DFT results

| compound | space group | functional | remark | lowest optical phonon frequency at Γ (imaginary shown as negative) [1/cm] |
|---|---|---|---|---|
| ZrIrCoZn | F-43m | GGA-PBEsol | - | 168.0 |
| MnNb2Ta2 | I4/mmm, No. 139 | PET-OMat-S (machine-learned potential) | - | 62.83 |
| Na4InBr5 | I4/m | SevenNet-l3i5 (machine-learned potential) | - | 31.12 |
| GaPtZr4 | I422, No. 97 | PET-OMat-S (machine-learned potential) | - | 86.81 |
| BiSc5Se4 | Immm, No. 71 | GGA-PBEsol | - | 46.63 |
| CoFe3Ni | R3m, No. 160 | EAM (force field) | not the ground state | 62.88 |
| AsPdY | P63mc, No. 186 | GGA-PBEsol | - | 84.99 |
| O4RuZn | P2/c, No. 13 | SevenNet-0 (machine-learned potential) | - | 95.86 |
| AlMoN2 | P3m1, No. 156 | SevenNet-l3i5 (machine-learned potential) | - | 117.0 |
| AgBiCl6Cs | C2, No. 5 | GGA-PBEsol | - | 19.08 |
| Pb2CdSeTe2 | C2/m | PET-OMat-S (machine-learned potential) | - | -35.99 |
| Ti3PdAl2 | Cmmm | GGA-PBEsol | - | 129.7 |
| S4Se2Sn2Ta | C2/m, No. 12 | rVV10 | - | -38.79 |
| FeGa6Y2 | Fm-3m, No. 225 | GGA-PBEsol | - | 95.36 |
| CaPd2Sb | Pnma, No. 62 | PET-OMat-S (machine-learned potential) | - | -31.33 |
| La2Pd6B | R-3m | SevenNet-0 (machine-learned potential) | doubtful: it relaxed to a cell whose proportions differ from the given one's by over 8% | 46.77 |
| TiNbMo4Ru2 | R-3m | GGA-PBEsol | - | 98.53 |
| CuGaO4Sn2 | C2/m, No. 12 | SevenNet-l3i5 (machine-learned potential) | - | 80.26 |
| Al2InP2Sb | P3m1, No. 156 | GGA-PBEsol | - | 40.29 |
| CsF6LaRb2 | C2/m, No. 12 | PET-MAD-S 1.6 (machine-learned potential) | - | -33.19 |
| Fe2PdNi2 | P4/mbm | MACE-MPA-0 (machine-learned potential) | - | 62.75 |
| TiZn6 | R-3m | GGA-PBEsol | - | 75.23 |
| Fe8Si | I4/mmm, No. 139 | r²SCAN | doubtful: it relaxed to a cell whose proportions differ from the given one's by over 8% | 108.2 |
| Cl6MnSnTl2 | R-3, No. 148 | GGA-PBEsol | not the ground state | 29.73 |